[PBEsol] monoclinic Sc2O3 (100), slab thickness = 17.2 Å: electron affinity χ = 2.46 eV
[PBEsol] argutite (GeO2), (001) facet, slab thickness = 8.7 Å: electron affinity χ = 6.62 eV
[HSE06] zinc-blende GaSb (110), slab thickness = 4.3 Å: electron affinity χ = 3.67 eV; vs lab value: electron affinity = 4.06 eV (single crystal, (110) face, photoelectric threshold minus gap)
[PBE0@PBE] rhombohedral MoS2, 2D form, 2L (remark: doubtful): electron affinity χ = 3.48 eV; vs lab value: MoS2 (P63/mmc): electron affinity = 4 eV
[LDA] HfSnS4 (C2/m), sheet, 1 layer: electron affinity χ = 6.58 eV
[r²SCAN] CuScTe2 (11-20) (P3m1), slab thickness = 4.2 Å: electron affinity χ = 3.94 eV
[PBEsol] wurtzite InAs (10-10), slab thickness = 14.9 Å: electron affinity χ = 4.44 eV; vs lab value: InAs (zincblende, F-43m): electron affinity = 4.9 eV (298 K)
[PBE] CuPt-ordered In2AsSb (R3m), (11-20) surface, 4.5 Å film: electron affinity χ = 3.40 eV